First-principles data

Crystal  Symmetry  Theory  Remark  LiMgP–LiMgAs mixing energy (F-43m endmembers as reference) [meV atom⁻¹]
AsLi₂Mg₂P  P-4m2, tetragonal  LDA  doubtful: it includes the strain energy of another functional's geometry  2.956